First-principles data

Within transition-state theory on rev-vdW-DF2//r2SCAN+rVV10, 1-octanethiol adsorbed on bare Cu(111) (1.48 nm² cell) (remark: this method missed its lab check on desorption) is found to have a Arrhenius activation energy of molecular desorption (250 °C) of 1.25 eV, a log10 of the rate constant of molecular desorption in s⁻¹ (150 °C) of 4.2, a log10 of the rate constant of molecular desorption in s⁻¹ (250 °C) of 7.0, a log10 of the rate constant of molecular desorption in s⁻¹ (350 °C) of 9.0 and a log10 of the rate constant of molecular desorption in s⁻¹ (450 °C) of 10.3. A C atom (in C8H21N2Si; bonded to N and 3 C; one of 2 alike) of reacted SiH2(NHtBu)2 (split into C8H21N2Si (on Si and Ti) and H (on Si)) on bare C54-TiSi2(001) (coverage 0.64 per nm²) was studied in RPBE ΔSCF on r2SCAN+rVV10 geometries (remark: not checked against measurements; the thin slab distorts; the surface is metastable, as it has a lower form; other products may be lower; the hole is probably overscreened in this small cell), where its core-level C 1s binding-energy shift (relative to C bonded to N and 3 C in gaseous SiH2(NHtBu)2, after adding the adsorbate-free surface's work function) equals -0.87 eV. Within transition-state theory on r2SCAN+rVV10, the reaction Ru(EtCp)(NC4H4) → C11H12NRu* + H* (by C-H scission; Ru(EtCp)(NC4H4) = (ethylcyclopentadienyl)(pyrrolyl)ruthenium) on clean Ru(0001) (supercell area 1.01 nm², p$_{gas}$ = 10 Pa) (remark: this method missed its lab check on sticking probabilities; crowded by its periodic images; with estimated vibrations) is found to have a log10 of the reverse rate constant in s⁻¹ (250 °C) of 6.9 and a log10 of the reaction probability per collision (250 °C) of 0.0. Cl at the grain boundary of a Σ13 (431)[$\bar{1}$11] symmetric tilt bicrystal of bcc Mo (solute coverage 0.99 atoms/nm²) was studied in DFT-r2SCAN (remark: this method missed its lab check), where its segregation energy from its most stable site in bulk Mo (negative if bound) (most stable site) equals -1.75 eV.